{"formula": "InMoS₂", "sg": "P6₃/mmc, hexagonal", "xc": "r2SCAN+rVV10", "resistivity–mean free path product along the worst axis [×10⁻¹⁶ Ω m²]": 16.6}
{"formula": "La₄N₂Se₂S", "sg": "C2/m, monoclinic", "xc": "r2SCAN", "La–N nearest-neighbor distance [Å]": 2.20, "La–S nearest-neighbor distance [Å]": 2.91, "La–Se nearest-neighbor distance [Å]": 3.22}
{"formula": "Mg₃PN", "sg": "Pnma, orthorhombic", "xc": "r2SCAN", "average volume per atom [Å3/atom]": 14.4}
{"formula": "Sm₂Ti₂O₇", "sg": "Fd3̄m, cubic", "xc": "r2SCAN", "average Sm Bader charge [e]": 2.22, "average Ti Bader charge [e]": 2.38, "average O Bader charge [e]": -1.31}
{"formula": "Pd₄As", "sg": "P4̄2₁c, tetragonal", "xc": "r2SCAN", "modulus of rigidity [GPa]": 34.3, "elastic modulus [GPa]": 96.1, "Poisson's coefficient ν": 0.40, "density [g cm⁻³]": 10.7, "modulus of hydrostatic compression [GPa]": 162, "universal anisotropy": 0.23}
{"formula": "Tl₃NbS₄", "sg": "I4̄3m, cubic", "xc": "r2SCAN+rVV10 shifted to the HSE06 gap", "direct absorption edge (α = 10 μm⁻¹) [eV]": 3.37, "direct optical absorption coefficient α at λ = 589 nm [per μm]": 0.00, "η_max of an ideal 0.5 μm thick solar cell (direct transitions only) [%]": 3.2}
{"formula": "FrBa₂Cr₂F₁₁", "sg": "I4/mmm, tetragonal", "xc": "r2SCAN+U", "electron density-of-states effective mass [m0]": 4.4, "effective density of states at the conduction band edge at 300 K [cm^-3]": 2.3e+20, "energy of the next same-spin conduction band above the lowest conduction band [eV]": 0.22, "m*_DOS,h [m0]": 33, "Nv at 300 K [cm^-3]": 4.7e+21, "VB1–VB2 splitting in the spin channel of the VBM [eV]": 0.00}
{"formula": "Zr₄Co₃Rh", "sg": "R3̄m, rhombohedral", "xc": "r2SCAN", "average QTAIM atomic volume of Zr [Å³]": 14.2, "average QTAIM atomic volume of Co [Å³]": 18.3, "average QTAIM atomic volume of Rh [Å³]": 23.4}
{"formula": "Mg₃PdPt₂", "sg": "Cmmm, orthorhombic", "xc": "r2SCAN", "energy width ΔE of the hyperbolic window [eV]": 0.00, "average imaginary part of the interband relative permittivity (800–2500 nm)": 29}
{"formula": "Ca2MgPt3Ga4", "sg": "P-4m2", "xc": "r2SCAN", "unscreened Drude ħω_p [eV]": 5.03, "lowest bare plasma energy over all polarisations [eV]": 3.39, "lowest plasmon frequency [eV]": 13.59, "localized surface plasmon resonance quality factor −ε1/ε2 at 633 nm": 1.0, "solar absorptance αs (opaque) [%]": 30, "luminous transmittance of a 10 nm thick film [%]": 38}
{"formula": "LaPd₃S₄", "sg": "Pm3̄n, cubic", "xc": "r2SCAN", "EFG Vzz (La) [×10²¹ V/m²]": 0.00, "EFG Vzz (S) [×10²¹ V/m²]": -13.4, "asymmetry parameter η of the S EFG tensor": 0.00, "magnitude of the S quadrupole coupling constant [MHz]": 22.4, "highest S NQR frequency [MHz]": 11.2}
{"formula": "ordered Mg₃In₀.₂₅Ga₀.₇₅", "sg": "P4/mmm, tetragonal", "xc": "r2SCAN", "wavelength of the dip in R(λ) [nm]": 510, "reflectivity at the dip wavelength [%]": 78}